## germanium, W on a lattice site (W_Ge), at the measured lattice, charge -1, spin 1/2, about D2d symmetry, nucleus: Ge with 1 W at 2.45 Å and 3 Ge at 2.45 to 2.46 Å, 2.45 Å from the atom with the most spin, mean of 4 alike
PBEsol on HSE06 geometries results
remark: the isotropic part lacks core polarization
isotropic ⁷³Ge hyperfine constant: 13.5 MHz
⁷³Ge dipolar hyperfine constant T (A∥ = a_iso + 2T): 0.26 MHz

## rutile germanium oxide in P42/mnm, No. 136, Ir atom occupying a Ge lattice site (Ir_Ge), charge 0, spin 1/2, about D2h symmetry, nucleus: Ge with 6 O at 1.86 to 1.91 Å, 3.46 Å from the atom with the most spin, mean of 4 alike
HSE06 results
remark: the isotropic part lacks core polarization
isotropic ⁷³Ge hyperfine constant: 1.98 MHz
⁷³Ge dipolar hyperfine constant T (A∥ = a_iso + 2T): 0.03 MHz

## zincblende SiGe in F-43m, No. 216, Ta atom occupying a Si lattice site (Ta_Si), an ordered alloy, charge 0, spin 1/2, about D2d symmetry, nucleus: Ge with 4 Si at 2.40 Å, 8.21 Å from the atom with the most spin, mean of 8 alike
r2SCAN on HSE06 geometries results
remark: the isotropic part lacks core polarization
isotropic ⁷³Ge hyperfine constant: -0.67 MHz
⁷³Ge dipolar hyperfine constant T (A∥ = a_iso + 2T): -0.03 MHz